First-principles data

C$_7$H$_4$IN [No. 14] by r2SCAN+rVV10 → I 5p PDOS per atom integrated over occupied states 4.9, normalized first moment of the occupied I 5p projected density of states about the VBM -1.49 eV
BaVSeS2 [Amm2] by r2SCAN → Ba 5p PDOS per atom integrated over occupied states 6.0, occupied Ba 5p band center relative to the Fermi level -13.09 eV, V 3d PDOS per atom integrated over occupied states 3.7, occupied V 3d band center relative to the Fermi level -2.39 eV, Se 4p PDOS per atom integrated over occupied states 4.8, occupied Se 4p band center relative to the Fermi level -2.48 eV
Mg$_4$Pd$_4$Pt$_5$ [No. 87] by r2SCAN → Pd 4d PDOS per atom integrated over occupied states 9.5, occupied Pd 4d band center relative to the Fermi level -2.70 eV, Pt 5d PDOS per atom integrated over occupied states 9.2, occupied Pt 5d band center relative to the Fermi level -3.00 eV
C24H12Cl4N4O2S8 [P-1] by r2SCAN+rVV10 → C 2p PDOS per atom integrated over occupied states 2.5, occupied C 2p band center relative to the Fermi level -6.46 eV, H 1s PDOS per atom integrated over occupied states 0.6, occupied H 1s band center relative to the Fermi level -8.22 eV, O 2p PDOS per atom integrated over occupied states 4.6, occupied O 2p band center relative to the Fermi level -4.57 eV
Sc$_4$CuAgGa$_2$ [No. 166] by r2SCAN → Ga 4s PDOS per atom integrated over occupied states 1.3, occupied Ga 4s band center relative to the Fermi level -6.61 eV, Ga 4p PDOS per atom integrated over occupied states 2.9, occupied Ga 4p band center relative to the Fermi level -2.21 eV
GdPtF$_7$ [No. 14] by r2SCAN → F 2p PDOS per atom integrated over occupied states 5.5, normalized first moment of the occupied F 2p projected density of states about the VBM -3.33 eV
Hf$_4$Rh$_7$Si$_6$ [No. 229] by r2SCAN → Hf 5d PDOS per atom integrated over occupied states 3.0, occupied Hf 5d band center relative to the Fermi level -3.66 eV, Rh 4d PDOS per atom integrated over occupied states 8.3, occupied Rh 4d band center relative to the Fermi level -3.87 eV, Si 3p PDOS per atom integrated over occupied states 2.9, occupied Si 3p band center relative to the Fermi level -4.44 eV
KCu$_4$MgV$_3$O$_{13}$ [No. 11] by r2SCAN+U → K 3p PDOS per atom integrated over occupied states 6.0, normalized first moment of the occupied K 3p projected density of states about the VBM -11.36 eV, Cu 3d PDOS per atom integrated over occupied states 9.2, normalized first moment of the occupied Cu 3d projected density of states about the VBM -3.30 eV, V 3d PDOS per atom integrated over occupied states 2.9, normalized first moment of the occupied V 3d projected density of states about the VBM -3.45 eV